First-principles data

Calculations on an O atom (bonded to 2 In and 1 Ga; 3.29 Å from the defect) at interstitial H (charge -1; as a hydroxyl; nearest metals In at 2.6 Å, In at 2.7 Å, Ga at 2.9 Å, Ga at 3.0 Å and Ga at 3.2 Å) in amorphous InGaO_x (In/Ga = 1/2) with DFT (r2SCAN) (remark: such values missed their lab check; a learned potential made the glass; metals trap two of the electrons, and in HSE06 such forms are almost never as stable as charge +1; includes a lasting rearrangement of the glass) yield a quadrupole coupling C_Q of ¹⁷O of 5.92 MHz and a field-gradient asymmetry η of 0.28.

Calculations on an O atom (bonded to 2 In and 2 Zn; 3.68 Å from the defect) at interstitial H (charge -1; as a hydroxyl; nearest metals In at 2.3 Å, Zn at 2.4 Å, Zn at 2.6 Å, In at 2.7 Å and Zn at 2.7 Å) in amorphous In-Zn oxide (In:Zn = 1:3) with DFT (r2SCAN) (remark: such values missed their lab check; a learned potential made the glass; it may ionize in a larger cell; metals trap two of the electrons, and in HSE06 such forms are almost never as stable as charge +1; the sign means little, as η is near 1) yield a quadrupole coupling C_Q of ¹⁷O of -1.54 MHz and a field-gradient asymmetry η of 1.

Calculations on an O atom (bonded to 4 In at 2.10 to 2.36 Å) in amorphous In2O3 (a-In2O3) (non-defective cell, melt-quench realization 4) with r2SCAN with semicore states (remark: such values missed their lab check; a learned potential made the glass) yield a quadrupole coupling C_Q of ¹⁷O of 2.55 MHz.

With LAK on r2SCAN geometries, we obtain for an O atom (bonded to 3 In at 2.08 to 2.10 Å) in amorphous 3:1:2 indium-gallium-zinc oxide (non-defective cell, melt-quench realization 4) (remark: such values missed their lab check; a learned potential made the glass) a quadrupole coupling C_Q of ¹⁷O of 4.68 MHz.

With LAK on r2SCAN geometries, we obtain for an O atom (bonded to 3 In; 3.07 Å from the defect) at an O vacancy holding one H (charge +1; as H on metal; the missing O was bonded to 3 In; nearest metals In at 2.1 Å, In at 2.2 Å, In at 2.3 Å, In at 3.5 Å and In at 3.8 Å) in amorphous 10:1:1 indium-gallium-zinc oxide (remark: such values missed their lab check; a learned potential made the glass) a quadrupole coupling C_Q of ¹⁷O of 5.85 MHz.

Calculations on an O atom (bonded to 1 Ga and 2 Zn; 3.39 Å from the defect) at interstitial H (charge -1; as a hydroxyl; nearest metals In at 2.5 Å, Ga at 2.5 Å, Ga at 2.6 Å, Zn at 2.6 Å and In at 3.1 Å) in InGaZnO4 in a low-density amorphous state at 5.53 g/cm³ with LAK on r2SCAN geometries (remark: such values missed their lab check; a learned potential made the glass; metals trap two of the electrons, and in HSE06 such forms are almost never as stable as charge +1; includes a lasting rearrangement of the glass) yield a quadrupole coupling C_Q of ¹⁷O of 5.74 MHz.

Calculations on an O atom (bonded to 3 Ga and 1 Zn; 2.89 Å from the defect) at an O vacancy holding two H (charge +2; as one H on metal and a hydroxyl; the missing O was bonded to 1 Ga and 3 Zn; nearest metals Ga at 1.7 Å, Zn at 2.1 Å, Zn at 2.2 Å, Zn at 2.7 Å and Ga at 3.0 Å) in amorphous 1:3:2 indium-gallium-zinc oxide with DFT (r2SCAN) (remark: such values missed their lab check; a learned potential made the glass; includes a lasting rearrangement of the glass; the sign means little, as η is near 1) yield a quadrupole coupling C_Q of ¹⁷O of -2.82 MHz and a field-gradient asymmetry η of 0.95.

With DFT (r2SCAN), we obtain for an O atom (bonded to 2 Ga and 1 Zn; 3.25 Å from the defect) at an O vacancy holding one H (charge -1; as H on metal; the missing O was bonded to 4 Zn; nearest metals Zn at 1.6 Å, Zn at 1.8 Å, Zn at 1.9 Å, Zn at 2.1 Å and Zn at 2.9 Å) in amorphous GaZnO_x (Ga/Zn = 1/2) (remark: such values missed their lab check; a learned potential made the glass; it may ionize in a larger cell; metals trap two of the electrons, and in HSE06 such forms are almost never as stable as charge +1) a quadrupole coupling C_Q of ¹⁷O of 5.18 MHz and a field-gradient asymmetry η of 0.25.